compound  symmetry  functional  remark  result
SrAg2SiSe3S  P1  r2SCAN+rVV10 shifted to the HSE06 gap  -  refractive index at 589 nm (at 48° from b) 2.60; refractive index at 589 nm (at 53° from c) 2.80; refractive index at 589 nm (at 55° from c) 2.87
MgNi4O8  R-3m  r2SCAN+U shifted to the HSE06 gap  -  refractive index at 589 nm (across c) 3.03; refractive index at 589 nm (along c) 2.47
ZrWFe4  F-43m  DFT (r2SCAN)  -  magnetisation 1.30 T; spin polarisation at Fermi level 43 %
Zr3Fe8In  R3m  DFT (r2SCAN)  metallic, and in good metals electrons carry most of the heat  bulk over shear modulus 1.73; longitudinal sound speed 5.47 km/s; transverse sound speed 3.13 km/s; mean sound speed 3.47 km/s; Debye temperature 421 K; minimum lattice thermal conductivity 1.1 W/(m K)
Mn3Ir5  Cmmm  DFT (r2SCAN)  -  states at Fermi level with spin-orbit coupling 0.77 per eV per atom; cohesive energy with spin-orbit coupling 5.54 eV/atom
SrScOsO6  P312  DFT (r2SCAN)  -  nearest neighbours (Os–O) 1.88 Å; nearest neighbours (Sc–O) 2.09 Å; nearest neighbours (Sr–O) 2.53 Å
Bi2ZrS5  Cmcm  r2SCAN+rVV10 shifted to the HSE06 gap  -  refractive index at 589 nm (along a) 3.87; refractive index at 589 nm (along b) 3.32; refractive index at 589 nm (along c) 4.09
La2Rh3AuGe4  P-4m2  hybrid DFT (HSE06)  -  theoretical band gap 0.00 eV